HgZnSe2 in P1, neutral Zn vacancy (site 1 of 2), 32-atom cell, from the pure elements by LDA (remark: doubtful: it includes the strain energy of another functional's geometry) → formation energy E_f 3.00 eV
LaPd6Te2 in Cm, neutral Pd-on-Te antisite (5-fold site), 36-atom cell, from the pure elements by optB88-vdW (remark: doubtful: it includes the strain energy of another functional's geometry) → formation energy E_f 1.84 eV
Sn2RhHf6 in P-62m, no. 189 by HISS → average DOS within approximately ±0.4 eV of the Fermi level 0.553 states/eV per atom
Al3Ga4P3As4 in R3m, no. 160 by PBEsol → Hill shear modulus 44.81 GPa, E_Hill 112.5 GPa, elastic stiffness c11 144.5 GPa, elastic stiffness c12 46.89 GPa
ordered Sr0.25Ca0.75Mg in P4/mmm, no. 123, Ca_Sr×, 32-atom cell by OFR2 → average DOS within approximately ±0.4 eV of the Fermi level 0.837 states/eV per atom
W5Ta4 in I4/mmm, no. 139 by HSE06 → theoretical band gap 0.00 eV
ZrS2 in P2_1/m, no. 11, (100) surface plane, 4.8 Å film by HISS → theoretical direct band gap 2.249 eV
CuGe in P6_3/mmc, no. 194, (11-20) surface plane, 11.3 Å film by mBEEF → average DOS within approximately ±0.2 eV of the Fermi level 0.379 states/eV per atom
Sr4ZnIn3 in P4/mmm, (110) surface, 8.3 Å film by SOGGA (remark: doubtful) → average DOS within approximately ±0.2 eV of the Fermi level 0.863 states/eV per atom
Ir3Co5RhTi3 in P2/m, no. 10 by r2SCAN (remark: doubtful: two programs disagree under PBEsol) → average nearest-neighbor distance 2.576 angstrom, cell length a 5.257 angstrom, c 8.298 angstrom, Co–neighbour distance averaged over the 12 closest atoms 2.603 angstrom
Y6Rh5Pd in Cmmm, (010) surface, 21.5 Å film by r2SCAN → vacuum work function 3.51 eV
Co3ZrB2 in R-3m, no. 166, Ta_Zr (site 1 of 2), 1 in 6 by LDA → average DOS within approximately ±0.4 eV of the Fermi level 0.559 states/eV per atom
SnGe6Si in I-4 by PBEsol → V/N 23.7 A^3/atom
Sn2In3Au4Sb in P3m1, no. 156, Au_In× (site 1 of 3), 30-atom cell by PBEsol → average DOS within approximately ±0.4 eV of the Fermi level 0.388 states/eV per atom
Y8InSe4 in I4/m, (101) surface, 7.5 Å film by PBEsol → γ_surf 1.08 J/m^2
AuCuIn in I4/mmm, (001) surface, 20.4 Å film by HSE06 (remark: doubtful: it includes the strain energy of another functional's geometry) → γ_surf 0.71 J/m^2
ordered Sn1.25Ge0.25Si1.5N4 in P1, no. 1 by PBEsol → ⟨ε_∞⟩ 5.261, directionally averaged long-wavelength refractive index 2.294
Mn3N2 in I4/mmm, no. 139, Ag_Mn (5-fold site), 1 in 24 by r2SCAN → average DOS within approximately ±0.4 eV of the Fermi level 0.281 states/eV per atom, near-E_F spin polarization 2.28 %, total spin magnetic moment of the cell 4.937 μB, largest local magnetic moment (spin contribution) 3.721 μB
ordered In0.5Al0.5As in Amm2, no. 38, Pb_In (8-fold site), 1 in 12 by HSE06 → substitutional energy 0.11 eV
Ba2Bi2O7 in Imma, Cs substituting for Ba (site 2 of 2), 1 in 8 by GAM (remark: doubtful: it includes the strain energy of another functional's geometry) → substitutional energy 4.54 eV
Zr3NO in R-3, no. 148, (0001) surface plane, 5.2 Å film by PBEsol → γ_surf 1.73 J/m^2
Bi2Ba2O2Te3 in C2/m, no. 12, (010) surface plane, 6.5 Å film by r2SCAN (remark: doubtful) → vacuum work function 4.08 eV
Ti3Te in Pm-3n, no. 223, V_Ti×, 32-atom cell by r²SCAN+SOC → average DOS within approximately ±0.4 eV of the Fermi level 1.207 states/eV per atom
BaCaCuO3 in C2/m, (100) surface, 12.4 Å film by PBEsol (remark: doubtful) → vacuum work function 2.06 eV